At the DFT (r2SCAN) level, TiTaMo6 (space group Amm2) shows a bulk modulus of 244 GPa.

At the DFT (r2SCAN) level, La2NiS (space group #63) shows a bulk modulus of 58 GPa.

At the DFT (r2SCAN) level, AgCrSnSe3 (space group #63) shows a bulk modulus of 45 GPa.

According to DFT (r2SCAN), Bi2CuSbS5 (space group Cmc21) has a bulk modulus of 34 GPa.

According to r2SCAN+rVV10, SrPtSb (space group P-6m2) has a bulk modulus of 70 GPa.

At the DFT (r2SCAN) level, BaCoZnGa2 (space group #123) shows a bulk modulus of 67 GPa.

At the r2SCAN+rVV10 level, H3B3O6 (space group Pnma) shows a bulk modulus of 24 GPa.

At the DFT (r2SCAN) level, CsAsF4 (space group P21) shows a bulk modulus of 15 GPa.

At the DFT (r2SCAN) level, MnAl (space group #51) shows a bulk modulus of 89 GPa.

According to DFT (r2SCAN), Sr2MgAg (space group #38) has a bulk modulus of 23 GPa.

According to DFT (r2SCAN), Sr2LaCu3O7 (space group Pmmm) has a bulk modulus of 133 GPa.

According to DFT (r2SCAN), YHfCoAs2 (space group P63mc) has a bulk modulus of 121 GPa.

According to r2SCAN+U, Rb2NaMnF6 (space group #139) has a bulk modulus of 47 GPa.

According to DFT (r2SCAN), ScRu5Ga4 (space group P4/mmm) has a bulk modulus of 202 GPa.

At the DFT (r2SCAN) level, Zr3AgC (space group Cmcm) shows a bulk modulus of 130 GPa.

At the DFT (r2SCAN) level, CoZnIn (space group #47) shows a bulk modulus of 93 GPa.